Computed values

1. zirconium silicide ZrSi (space group Cmcm), Si excess of 0.2 at.%: r2SCAN + transition-state theory with r2SCAN vibrations (remark: this method missed its lab check on diffusion in compounds; a lower path may exist) activation energy for net-transport (not tracer) diffusion of Zr along the a axis at 300 °C 3.15 eV, log₁₀ of the a-axis Zr diffusivity for net mass transport (not the tracer diffusivity) in cm²/s at 100 °C -47.9, log₁₀ of the a-axis Zr diffusivity for net mass transport (not the tracer diffusivity) in cm²/s at 300 °C -33.1, log₁₀ of the a-axis Zr diffusivity for net mass transport (not the tracer diffusivity) in cm²/s at 400 °C -28.9, a-axis diffusion prefactor D_0 for net transport of zirconium, not tracer 4e-06 cm²/s, V_a of D_Zr parallel to the a-axis (net-transport diffusivity, not tracer) 1.04 atomic volumes
2. Al-Zr compound Al3Zr (space group I4/mmm), Al-rich by 0.2 at.%, D0_23 phase: PBEsol + transition-state theory with r2SCAN vibrations (remark: the same calculation in r2SCAN missed its lab check on diffusion in compounds; a lower path may exist) activation energy for net-transport (non-tracer) diffusion of Zr along the c axis at 300 °C 4.94 eV, lg D of Zr parallel to c at 100 °C, mass-transport diffusivity rather than tracer diffusivity, D in cm² s⁻¹ -66.9, lg D of Zr parallel to c at 300 °C, mass-transport diffusivity rather than tracer diffusivity, D in cm² s⁻¹ -43.6, lg D of Zr parallel to c at 400 °C, mass-transport diffusivity rather than tracer diffusivity, D in cm² s⁻¹ -37.2
3. Zr-Al compound Zr4Al3 (space group P6/mmm), Zr excess of 0.2 at.%: r2SCAN + transition-state theory with r2SCAN vibrations (remark: this method missed its lab check on diffusion in compounds; leaves out a mechanism that could be faster; a lower path may exist) activation energy for net-transport (non-tracer) diffusion of Zr along the c axis at 300 °C 3.31 eV, lg D of Zr parallel to c at 100 °C, mass-transport diffusivity rather than tracer diffusivity, D in cm² s⁻¹ -44.9, lg D of Zr parallel to c at 300 °C, mass-transport diffusivity rather than tracer diffusivity, D in cm² s⁻¹ -29.3, lg D of Zr parallel to c at 400 °C, mass-transport diffusivity rather than tracer diffusivity, D in cm² s⁻¹ -24.9, c-axis diffusion prefactor D_0 for net mass transport of Zr (non-tracer) 0.8 cm²/s, V_a of D_Zr parallel to the c-axis (net-transport diffusivity, not tracer) 0.51 atomic volumes
4. Zr-Al compound ZrAl (space group Cmcm), Al excess of 0.2 at.%: PBEsol + transition-state theory with r2SCAN vibrations (remark: the same calculation in r2SCAN missed its lab check on diffusion in compounds; a lower path may exist) activation energy for net-transport (non-tracer) diffusion of Zr along the c axis at 300 °C 3.69 eV, lg D of Zr parallel to c at 100 °C, mass-transport diffusivity rather than tracer diffusivity, D in cm² s⁻¹ -52.5, lg D of Zr parallel to c at 300 °C, mass-transport diffusivity rather than tracer diffusivity, D in cm² s⁻¹ -35.5, lg D of Zr parallel to c at 400 °C, mass-transport diffusivity rather than tracer diffusivity, D in cm² s⁻¹ -30.6